rev-vdW-DF2//r²SCAN+rVV10 gives Al(111) + 4.8 O/nm² (adsorbed on the bare surface) (0.83 nm² cell) (remark: r2SCAN+rVV10 missed its lab check on level shifts) a WF of 4.27 eV and a work function shift with respect to the unmodified surface of 0.03 eV. rev-vdW-DF2 gives an adlayer of atomic H on Al-terminated Al3Ti(110) (1.4 nm² cell) a work function of the adsorbate-covered surface at 8.6 per nm² of 4.20 eV, a mean Bader partial charge summed over each adsorbate, at 8.6 adsorbates per square nanometer of -0.80 e, a work function of the adsorbate-covered surface at 10.7 per nm² of 4.21 eV, a mean Bader partial charge summed over each adsorbate, at 10.7 adsorbates per square nanometer of -0.80 e, a work function of the adsorbate-covered surface at 12.9 per nm² of 4.22 eV and a mean Bader partial charge summed over each adsorbate, at 12.9 adsorbates per square nanometer of -0.78 e. rev-vdW-DF2 predicts that single Pt adatom on a free-standing pristine 1H-TaS₂ monolayer (where it lands, in a periodic sheet of 48 atoms) has a work function of the face carrying the atom of 5.74 eV. PBEsol on rescaled r²SCAN geometries gives an isolated [100] nanowire with a diameter of 0.49 nm, made of NbP (niobium phosphide) in I4₁md (4 atoms per repeat, as Nb2P2) (remark: this method missed its lab check on elements' work functions; counted from a Fermi level inside its gap) a work function Φ of 4.17 eV. rev-vdW-DF2 predicts that the NH adsorbate layer on the mixed Mo–Si termination of tetragonal MoSi₂(110) (1.25 nm² cell) has a work function of the adsorbate-covered surface at 8.0 per nm² of 2.41 eV and a mean Bader partial charge summed over each adsorbate, at 8.0 adsorbates per square nanometer of -1.46 e. r²SCAN+rVV10 predicts that an isolated Pb atom on unsupported graphene with a tetravacancy centred on one C site, its three neighbours also missing (where it lands, in a periodic sheet of 68 atoms) has a work function of the face carrying the atom of 3.53 eV. PBEsol on rescaled r²SCAN geometries predicts that a freestanding (0001) thin film (t = 1.07 nm) of Ru (ruthenium) in P6₃/mmc (5 atomic layers, with 7.9 N atoms/nm² adsorbed in an ordered layer on the top face) (remark: this method missed its lab check on elements' work functions) has an electron work function W, mean of the top and bottom sides of 5.53 eV. r²SCAN predicts that a freestanding (110) thin film (t = 2.26 nm) of CuAl₂ (copper dialuminide) in I4/mcm (21 atomic layers, both faces Al-terminated and cut 1.35 Å above the next Al layer) (remark: this method missed its lab check on elements' work functions) has a work function Φ of 4.49 eV. r²SCAN+rVV10 predicts that an isolated Ru atom on unsupported graphene with a tetravacancy centred on one C site, its three neighbours also missing (where it lands, in a periodic sheet of 68 atoms) has a work function of the face carrying the atom of 4.65 eV. rev-vdW-DF2 predicts that an adsorbed layer of N,N'-dimethylacetamidinate (Me-amd) ligands on nickel (111) (1.32 nm² cell, Me-amd: N,N'-dimethylacetamidinate) has a work function of the adsorbate-covered surface at 0.8 per nm² of 4.16 eV, a mean Bader partial charge summed over each adsorbate, at 0.8 adsorbates per square nanometer of -0.35 e, a work function of the adsorbate-covered surface at 1.5 per nm² of 3.45 eV, a mean Bader partial charge summed over each adsorbate, at 1.5 adsorbates per square nanometer of -0.42 e, a work function of the adsorbate-covered surface at 2.3 per nm² of 2.97 eV and a mean Bader partial charge summed over each adsorbate, at 2.3 adsorbates per square nanometer of -0.47 e. rev-vdW-DF2 predicts that 1H-NbS₂ monolayer, free-standing, with one top-side S point vacancy and one Sc atom (where it lands from above, in a periodic sheet of 47 atoms) has a work function of the face carrying the atom of 5.02 eV. rev-vdW-DF2 predicts that Hf adatom layer on Hf/N-terminated HfN(100) (1.03 nm² cell) (remark: lies above a mixture of thinner and denser layers in rev-vdW-DF2; the program warned about an electronic state) has a work function of the adsorbate-covered surface at 6.8 per nm² of 3.59 eV, a mean Bader partial charge summed over each adsorbate, at 6.8 adsorbates per square nanometer of 0.25 e, a work function of the adsorbate-covered surface at 7.8 per nm² of 3.75 eV, a mean Bader partial charge summed over each adsorbate, at 7.8 adsorbates per square nanometer of 0.24 e, a work function of the adsorbate-covered surface at 8.8 per nm² of 3.90 eV and a mean Bader partial charge summed over each adsorbate, at 8.8 adsorbates per square nanometer of 0.24 e.